Computed values

MACE-MPA-0 (machine-learned potential) gives Y2InN3 (space group No. 47) a bulk modulus B0 of 150 GPa.
PBE+D4 gives CdI2-type magnesium chloride a bulk modulus B0 of 25 GPa.
GGA-PBEsol predicts that Mg2Cd2SeTe3 (space group No. 8) has a bulk modulus B0 of 40 GPa.
GGA-PBEsol gives TaNbAs2 (space group Imm2) a bulk modulus B0 of 185 GPa.
PET-OMAD-S (machine-learned potential) predicts that AgCuIn4 (space group No. 97) has a bulk modulus B0 of 66 GPa.
PET-MAD-S 1.6 (machine-learned potential) predicts that CuZnAl4 (space group I422) has a bulk modulus B0 of 103 GPa.
PET-OMat-S (machine-learned potential) gives MgHgSeTe (space group No. 8) a bulk modulus B0 of 38 GPa.
SevenNet-l3i5 (machine-learned potential) gives Fe4Co3Ni (space group No. 123) (remark: doubtful: it relaxed to a cell whose proportions differ from the given one's by over 8%) a bulk modulus B0 of 184 GPa.
SevenNet-0+D3(BJ) (machine-learned potential) gives TlGaSSe (space group P3m1) a bulk modulus B0 of 37 GPa.
GGA-PBEsol gives SnGeSi4N8 (space group No. 6) a bulk modulus B0 of 190 GPa.
PET-OMat-S (machine-learned potential) predicts that ordered AlP0.4As0.6 (space group No. 119) has a bulk modulus B0 of 73 GPa.
GGA-PBEsol predicts that MgCdSi2As4 (space group I-4) has a bulk modulus B0 of 65 GPa.